## half-Heusler ScRhTe
HSE06 results
remark: doubtful: it includes the strain energy of another functional's geometry
energy of formation: -1.37 eV/atom